DFT results

crystal	space group	case	method	result
MnAu2	I4/mmm	-1.5% biaxial strain in the (001) plane	MACE-MPA-0 (machine-learned potential)	strain energy Es 3.033 meV per atom; avg. in-plane stress (+ = tension) -1.824 GPa
In3GaSbAs3	Pmm2	+1% biaxial strain in the (001) plane	DFT (PBEsol)	strain energy Es 1.260 meV per atom; avg. in-plane stress (+ = tension) 0.726 GPa
GaSe	-	sheet, +0.8% uniaxial strain along a shortest lattice vector	DFT (PBEsol)	strain energy Es 0.341 meV per atom; σ2D (uniaxial, tensile positive) 0.554 N/m
SrH4O3	Pmc2_1	+1.6% biaxial strain in the (100) plane, other dimensions held	PET-OMat-S+D3(BJ) (machine-learned potential)	strain energy Es 1.457 meV per atom; avg. in-plane stress (+ = tension) 1.508 GPa